Simulation summary

Calculations on CuSn₂V in P4/nmm, tetragonal with DFT-r2SCAN yield a volume of 18.6 Å³/atom. Calculations on CeF₈K₂Rb in I4̄m2, tetragonal with DFT-r2SCAN yield a formation energy per atom of -3.18 eV atom⁻¹. With DFT-r2SCAN, we obtain for MgSnO3 in I4/mcm a VB1–VB2 splitting of 0.00 eV. Calculations on Bi₂SiTi₆ in P6̄2m, hexagonal with DFT-r2SCAN yield a density of states at the Fermi level of 0.64 per eV per atom. Calculations on FrKPo4 in P4/mmm with r²SCAN+rVV10 yield a density of states at the Fermi level of 0.32 per eV per atom. With DFT-HSE06, we obtain for CsClO4 in Pnma a calculated VBM–CBM gap of 7.74 eV. With DFT-r2SCAN, we obtain for PPd₃Sr in Cm, monoclinic a 450 nm reflectance of 47 %, a 550 nm reflectance of 46 %, a 633 nm reflectance of 47 % and a 650 nm reflectance of 47 %. Calculations on PaRu₃Sc₃ in R3m, rhombohedral with DFT-r2SCAN yield a volume of 19.1 Å³/atom. Calculations on Br₈Sr₃V in C222, orthorhombic with r²SCAN+U+rVV10 yield a density-of-states mass of conduction electrons of 3.1 m_e, a CB effective density of states at 300 K of 1.4e+20 cm⁻³, an energy difference from the first conduction band to the next with the same spin of 0.09 eV, an absolute energy difference between the majority- and minority-spin conduction band edges of 0.46 eV, a hole effective mass mp* of 17 m_e and a m*_DOS,h of 8.7 m_e. With DFT-HSE06, we obtain for C₂₂H₂₂N₆O₄ in P1̄, triclinic a calculated VBM–CBM gap of 3.59 eV. Calculations on HgGe(PO4)2 in C2/m with DFT-r2SCAN yield a dNN(P–O) of 1.52 angstrom, a dNN(Ge–O) of 1.84 angstrom and a dNN(Hg–O) of 2.03 angstrom. With r²SCAN+rVV10, we obtain for rhenium(III) chloride in R3̄m, rhombohedral an ab-plane hole mass of 14 m_e. Calculations on AgCl₅HoK in C2/c, monoclinic with r²SCAN+rVV10 yield a formation energy per atom of -2.08 eV atom⁻¹. Calculations on Y5W2O12 in C2/m with r²SCAN+U yield a B0 of 173 GPa. Calculations on Ce₂KLiSe₄ in Cmcm, orthorhombic with DFT-HSE06 yield a calculated VBM–CBM gap of 2.44 eV. With r²SCAN+rVV10, we obtain for Sn₃Te in P4/mmm, tetragonal a dNN(Sn–Sn) of 3.08 angstrom and a dNN(Sn–Te) of 3.08 angstrom. With DFT-r2SCAN, we obtain for tetragonal hafnium(IV) fluoride a Hf 5d orbital occupancy per atom of 1.4, a Hf 5d-band center vs. VBM (occupied states) of -3.60 eV, a F 2p orbital occupancy per atom of 5.5 and a F 2p-band center vs. VBM (occupied states) of -2.22 eV. Calculations on Bi₄Te₇V in P3̄m1, trigonal with r²SCAN+rVV10 yield an E_hull of 23 meV atom⁻¹, an E_coh of 3.03 eV atom⁻¹, a crystallographic density Dx of 7.46 g/cm3 and an energy of formation including the spin-orbit interaction of -0.241 eV atom⁻¹. Calculations on NbS₄Te in P1̄, triclinic with r²SCAN+rVV10 yield a m* of holes at 19° from the a-axis of 0.82 m_e, a mh* (14° from c) of 3.3 m_e and an effective mass of holes at 12° to the ac-plane normal of 8.4 m_e. With DFT-r2SCAN, we obtain for Ag₄F₆Zn in P4/mnc, tetragonal an ab-plane hole mass of 5.0 m_e and a hole effective mass along [001] of 12 m_e. With DFT-r2SCAN, we obtain for Bi₂Cu₂O₄Se₂Y in I4/mmm, tetragonal a volume-specific absorption cross-section σ_abs/V of a small sphere in H₂O (400–700 nm) of 5.8 μm²/μm³ and a volume-specific absorption cross-section σ_abs/V of a small sphere in H₂O (700–1350 nm) of 7.7 μm²/μm³. With DFT-r2SCAN, we obtain for Hf2Ir3Al in P63/mmc a mean Bader charge on hafnium atoms of 1.73 e, a mean Bader charge on iridium atoms of -1.84 e and a mean Bader charge on aluminum atoms of 2.07 e. Calculations on the 189Os Mössbauer parameters of Ca₂IOs₂ in P6₃/mmc, hexagonal with r²SCAN+rVV10 yield an Os IS (vs. 189Ir source) of -2.64 mm/s. With r²SCAN+U, we obtain for Rb2NpZrO6 in Fm-3m a Vzz(Rb) of 0.00 ×10²¹ V/m², a Vzz(Np) of 0.00 ×10²¹ V/m², a Vzz(Zr) of -0.007 ×10²¹ V/m², an asymmetry parameter of the electric field gradient at Zr of 0.00, a magnitude of CQ(Zr) of 0.030 MHz and a highest Zr NQR frequency of 0.009 MHz.